{"formula": "Ca₂Ge₄Pt₃Zn", "sg": "P4̄m2", "xc": "r2SCAN meta-GGA", "electrons per atom (filled shells, Ge 4p)": 3.2, "band centre from the Fermi level (filled shells, Ge 4p) [eV]": -3.61}
{"formula": "Pt₂Rh₄Ta", "sg": "P1", "xc": "r2SCAN meta-GGA", "electrons per atom (filled shells, Ta 5d)": 3.7, "band centre from the Fermi level (filled shells, Ta 5d) [eV]": -3.54, "electrons per atom (filled shells, Rh 4d)": 8.2, "band centre from the Fermi level (filled shells, Rh 4d) [eV]": -2.85, "electrons per atom (filled shells, Pt 5d)": 8.8, "band centre from the Fermi level (filled shells, Pt 5d) [eV]": -3.98}
{"formula": "CaCoP", "sg": "C2/m", "xc": "r2SCAN meta-GGA", "states at the Fermi level [per eV per atom]": 0.43}
{"formula": "Ag₄LaMg₆", "sg": "P6̄m2", "xc": "r2SCAN meta-GGA", "energy of formation [eV/atom]": -0.2}
{"formula": "Br₆CrRb₂Tl", "sg": "P2₁/c", "xc": "r2SCAN+U+rVV10", "hole mass (at 4° from a) [m_e]": 1.6, "hole mass (at 4° from the normal to the ab plane) [m_e]": 3.1, "hole mass (along b) [m_e]": 3.9}
{"formula": "PdGaGe", "sg": "F-43m", "xc": "r2SCAN meta-GGA", "mean Bader charge (Pd) [e]": -0.77, "mean Bader charge (Ga) [e]": 0.57, "mean Bader charge (Ge) [e]": 0.20}
{"formula": "Ga₃NiRh₂", "sg": "P4/mmm", "xc": "r2SCAN meta-GGA", "energy of formation [eV/atom]": -0.6}
{"formula": "CaCu₈Zn₄", "sg": "I4/mmm", "xc": "r2SCAN meta-GGA", "field gradient Vzz (Ca) [×10²¹ V/m²]": 0.63, "field gradient's asymmetry (Ca)": 0.00, "quadrupole coupling size (Ca) [MHz]": 0.622, "highest NQR line (Ca) [MHz]": 0.133, "field gradient Vzz (Zn) [×10²¹ V/m²]": -3.06, "field gradient's asymmetry (Zn)": 0.94}